RPBE run on 6-atom In cluster on bare β-Mo2N(001), best structure from the search, no reaction with the substrate (remark: the same calculation in r2SCAN+rVV10 missed its lab check; a larger cell may hold a lower, longer shape) finished: energy per atom to break the cluster up completely into isolated adatoms on the surface = 0.12 eV, E_(N−1) + E1 − EN (adsorbed clusters and isolated adatom) = 0.12 eV, per-atom atomization energy of the supported cluster, to free atoms and the bare surface = 2.30 eV, energy required to break up into separate 4- and 2-atom clusters on the surface = 0.24 eV, energy required to break up into separate 3- and 3-atom clusters on the surface = 0.14 eV
r2SCAN+rVV10 run on clean (10-10)-oriented GaN surface, Sn atom (bonded to 4 N, and to N of the surface) of intact adsorbed Sn(NMe2)4, adsorbate coverage of 1.01 per nm² finished: smallest bond length d(Sn–N) = 2.03 Å, largest bonded Sn–N distance = 2.39 Å, tin–nitrogen bond distance to the surface = 2.12 Å, z coordinate relative to the highest non-hydrogen atom of the slab without adsorbate = 2.2 Å
DD-RSH-CAM run on ZrSiO4 in I41/amd, Be on Si's site finished: zero-phonon line energy E_ZPL for capture of an electron by the defect with charge -1 = 5.13 eV, relaxation energy for electron capture in charge state -1 = 1.69 eV, avg. phonon energy (e⁻ capture at q = -1) = 65 meV, lower-bound estimate of the Huang–Rhys parameter S for electron trapping in charge state -1 = 26.1, classical nonradiative multiphonon (NMP) barrier for electron capture in charge state -1 = 1.75 eV, Eem (radiative e⁻ capture, initial charge -1) = 3.44 eV
r2SCAN meta-GGA run on O-site N with added H close to the a-Al2O3/a-InGaZn4O7 interface, at a depth of 2.2 Å in amorphous InGaZn4O7 from interface 1 (remark: one site in one model; a metastable level in HSE06; the glass itself may hold the carrier; the passivant doesn't stay bonded at the defect; includes a wider rearrangement of the stack; an unsure charge correction; its depth differs with its charge; the same calculation in HSE06 missed its lab check) finished: trap energy ET − EV for the +5/+4 transition, with respect to the a-InGaZn4O7 valence band = 0.67 eV